- antipolar orthorhombic (Pbca) ZrO2 with Er on 6.25% of the cation sites and compensating vacancies on 1.56% of the O sites, clamped to the polar phase's (111) plane at +2% biaxial strain, in its own lowest orientation, one quasi-random Zr30Er2O63 cell: r2SCAN+rVV10 (remark: not checked against measurements) energy relative to the polar Pca21 film -3.6 meV per formula unit
- Si-I, Pt_Si–F_i pair, net spin 1 μB at charge 0 and 0 μB at charge -1, in a metastable form at charge 0: HISS (remark: such values missed their lab check) emission width at 0 K (electron capture at charge 0) 0.13 eV, emission width at 0 K (hole capture at charge -1) 0.11 eV
- gaseous ZnEt(nPr), name: ethyl(propyl)zinc: G0W0@ωB97X-D3(BJ)//ωB97X-D3(BJ) binding energy of occupied level 1 (counted from the highest, with levels of like energy grouped) 8.8 eV
- amorphous In-Ga mixed oxide with a molar In-to-Ga ratio of 2:1, O atom (bonded to 2 In and 1 Ga; 2.79 Å from the defect) at an O vacancy (charge 0; the missing O was bonded to 4 In; nearest metals In at 1.7 Å, In at 1.9 Å, In at 2.3 Å, In at 2.4 Å and Ga at 3.5 Å): LAK on r2SCAN geometries (remark: such values missed their lab check; a learned potential made the glass; it may ionize in a larger cell) quadrupole coupling C_Q of ¹⁷O 3.26 MHz
- reaction CH3C(O)CHC(CH2)O* → CH3C(O)CHCCH2* + O* on Si-terminated IrSi(011) (axes b < a < c) precovered with 2.5 OH per nm², 1.57 nm² cell: RPBE//rev-vdW-DF2 activation barrier from the adsorbed reactant 1.06 eV, reverse activation barrier from the separately adsorbed products 0.23 eV, energy of the transition state less that on the clean surface, both relative to the gas -0.08 eV
- a-SiO2 (1.4 free OH nm⁻²), etch step (*O)2SiF2 + HF(g) → (*O)SiF3 + *OH (HF breaking the Si-O back bond, with a neighbouring group of the surface as the proton's relay; once the site has reacted with 1 HF), at the Si that starts bonded to F at 1.58, F at 1.58, O at 1.59 and O at 1.61 Å, whose 1.61 Å bond breaks, 1.45 nm² cell: rev-vdW-DF2//r2SCAN+rVV10 (remark: not checked against measurements; one patch of a glass that a learned potential made; one site of one small amorphous model; the surface is metastable, as it has a lower form) adsorption energy before reaction (negative if bound) -0.48 eV
- wurtzite GaN, Mg_Ga–Be_i pair, charge +1, atom: N with 1 Be at 1.66 Å, 3 Ga at 1.99 to 2.06 Å and 1 Mg at 2.11 Å, 1.7 Å from the defect: r2SCAN ΔSCF (remark: such values missed their lab check) core-level N 1s binding-energy shift (relative to the perfect crystal) 0.65 eV, initial-state part of the N 1s shift (relative to the perfect crystal) 0.56 eV, final-state (screening) part of the N 1s shift (relative to the perfect crystal) 0.09 eV
- bare tetragonal SrTiO3(001), TiO2-ended, ordered monolayer of the amine C8H19N (R-NH2 → RNH2*, R = octyl), 4.95 molecules per nm², 3 per cell: optB88-vdW on rev-vdW-DF2 geometries (remark: not checked against measurements) reaction energy per molecule (from the uncoated surface and the gas, negative if favourable) -1.97 eV
- TiSi2 (Fddd), free-standing 3.09 nm thick (010) film, with a the shortest axis and c the longest, 45 atomic layers, both faces Si-terminated and cut 0.72 Å above the next Ti layer, 300 K, current along [100], by projection on atomic spheres: DFT-r2SCAN share of the ballistic conductance (layer 13 from the top, Si) 0.5 %, share of the ballistic conductance (layer 14 from the top, Ti) 4.9 %, share of the ballistic conductance (layer 15 from the top, Si) 0.6 %, share of the ballistic conductance (layer 16 from the top, Si) 0.6 %, share of the ballistic conductance (layer 17 from the top, Ti) 5.2 %, share of the ballistic conductance (layer 18 from the top, Si) 0.5 %
- fluorinated m-HfO2(001) with 7.6 bridging F/nm², surface Hf atom (bonded to 4 O and 2 F, and to N of the adsorbate; 1.0 Å below the adsorbate-free surface's top heavy atom) beside intact adsorbed NH3, coverage 0.95 per nm²: r2SCAN on r2SCAN+rVV10 geometries (remark: one of several forms of this termination; the surface is metastable, as it has a lower form) Bader charge of Hf (ground state) 2.65 e, Bader charge of Hf (with the core hole, counting its charge) 2.81 e
- substitutional Ge_(1−x)Mg_x (Fd-3m, x = 3.12%, [Mg] = 1.4×10²¹ cm⁻³), periodic array of neutral dopants, at the undoped r2SCAN lattice, no spin-orbit coupling, conduction band edge taken at L: DFT-r2SCAN (remark: not checked against measurements) dopant scattering potential for holes (rms matrix element times cell volume, between states 0.78 Å⁻¹ apart and 0.40 eV from the band edge) 180 eV Å³
- Cu transport along the Σ11 (332)/[1-10] symmetric tilt grain boundary in face-centred cubic Al: DFT-PBEsol (remark: the same calculation in r2SCAN missed its lab check; may depend on the cell's width) migration barrier of the Cu interstitial or interstitialcy (along [11-3]) 1.39 eV
- initially bare Au(100), after adsorbing 17.8 Cl per nm², 1.34 nm² cell: r2SCAN+rVV10 (remark: a lower structure may exist; a rebuilt layer, which a real surface needn't reach; this method missed its lab check on level shifts) work function 7.11 eV, change in work function from the unmodified surface 1.98 eV
- clean Ni(111), N atom (in C6H18N3Ti; bonded to 2 C and Ti, and to Ni of the surface) of the adsorbed product of the step Ti(NMe2)4 → Ti(NMe2)3* + NMe2*, coverage 1.20 per nm²: r2SCAN ΔSCF on r2SCAN+rVV10 geometries (remark: not checked against measurements; the product may have lower forms) core-level N 1s binding-energy shift (relative to N bonded to 2 C and Ti in gaseous Ti(NMe2)4, after adding the adsorbate-free surface's work function) 0.46 eV, initial-state part of the N 1s shift (relative to N bonded to 2 C and Ti in gaseous Ti(NMe2)4, after adding the adsorbate-free surface's work function) 2.59 eV, final-state (screening) part of the N 1s shift (relative to N bonded to 2 C and Ti in gaseous Ti(NMe2)4, after adding the adsorbate-free surface's work function) -2.13 eV
- diamond(111), with one H on each top C atom, after adsorbing 13.7 H per nm², reaction H(g) → H(surface), 0.88 nm² cell: HSE06//r2SCAN+rVV10 (remark: r2SCAN+rVV10 missed its lab check on metals; a rebuilt layer, which a real surface needn't reach) mean reaction energy (from zero up to this coverage) -2.19 eV
- amorphous HfO2 on an amorphous InGaZn4O7 substrate, Ga atom (bonded to 4 O at 1.83 to 1.88 Å; 3.4 Å from the defect's centre; 4.5 Å into the amorphous InGaZn4O7 from the interface) at N on O's site with added H (charge +6; 4.0 Å into the amorphous InGaZn4O7 from the interface) in a stack: r2SCAN ΔSCF on HSE06 geometries (remark: atoms' shifts narrowly missed their lab check; one small model of the interface; includes a wider rearrangement of the stack; an unsure alignment; atoms move off their sites) core-level Ga 2p binding-energy shift (relative to the mean line inside the amorphous InGaZn4O7 without the defect) 0.18 eV
- reaction Ni(Me-amd)* → Ni* + Me-amd* on Ni/Si-terminated NiSi(010) (axes b < a < c), Me-amd: N,N'-dimethylacetamidinate: optB88-vdW//rev-vdW-DF2 (remark: the same calculation in rev-vdW-DF2 missed its lab check; the barrier may be too low, as DFT didn't follow the whole path) activation barrier from the adsorbed reactant 0.47 eV
- Nb4N3 (I4/mmm), vacancy-assisted Li migration, on Nb's site, paired with a vacancy of Nb: RPBE on r2SCAN geometries (remark: the same calculation in r2SCAN missed its lab check) activation energy of diffusion at a fixed vacancy concentration 3.31 eV
- rupture of the silicon–silicon bond in a Si(SiH3)F2-SiH3 cluster representing silicon by HO2⁻ in aqueous medium without loss of the oxygen–oxygen bond, 3 further explicit waters, etchant at 1 mol/L, associative path: ωB97M-V/C-PCM//B3LYP-D4 (remark: this method missed its lab check; another of the molecules may react from a side branch more easily) Gibbs energy barrier at 25 °C (largest rise from the reactants or any minimum reached first) 64.6 kJ/mol, log10 of the Eyring rate per bond in s⁻¹ (25 °C, 1 mol/L of etchant) 1.5
- oxygen interstitial defect in a-In-Ga-O, In/Ga = 1/5, mean over sites: HISS (remark: a learned potential made the glass; not checked against measurements; a lower hop is often missed) lowest single-hop barrier (charge -2, the spare oxide ion moves on) 0.99 eV
- Si-Ge bond breaking by F⁻(aq) in SiGe modeled as a Si(SiH3)2(OH)-GeH3 cluster, 3 further explicit waters, etchant at 1 mol/L, associative path: ωB97M-V/SMD//B3LYP-D4 (remark: this method missed its lab check; a lower path may exist; ωB97M-V's barriers for Ge and SiGe are far above those from measured etch rates) Gibbs energy barrier at 25 °C (largest rise from the reactants or any minimum reached first) 46.0 kJ/mol, log10 of the Eyring rate per bond in s⁻¹ (25 °C, 1 mol/L of etchant) 4.7, log10 of the second-order Eyring rate constant per bond in L mol⁻¹ s⁻¹ (25 °C, dilute limit) 4.7
- ZrO2(001) (monoclinic, clean surface), etch step *ZrF3 + HF(g) → *ZrF3-F + H (on 1 F) (HF splitting its H-F bond; once the site has reacted with 3 HF), 1.07 nm² cell: HSE06-D3(BJ)//r2SCAN+rVV10 (remark: not checked against measurements; other bonds change too; the product isn't quite the equation's; the surface is metastable, as it has a lower form) reverse barrier 0.52 eV
- amorphous Ga-Zn mixed oxide with a molar Ga-to-Zn ratio of 2:1, Zn atom (neighbours O at 1.94, 1.96, 1.99 and 2.01 Å; nearest metal Zn at 3.01 Å), defect-free, quenched sample 4: DFT-r2SCAN (remark: not checked against measurements; a learned potential made the glass) initial-state Zn 1s binding-energy shift (relative to its element's mean in the defect-free film) -0.38 eV
- hafnon (HfSiO4), Al_Si–F_O pair, in its lowest form at each charge: DFT-r2SCAN (remark: not checked against measurements) lowest principal value of the elastic dipole (positive if it expands the crystal) (charge 0) 2.2 eV, middle principal value of the elastic dipole (positive if it expands the crystal) (charge 0) 6.2 eV, highest principal value of the elastic dipole (positive if it expands the crystal) (charge 0) 11.8 eV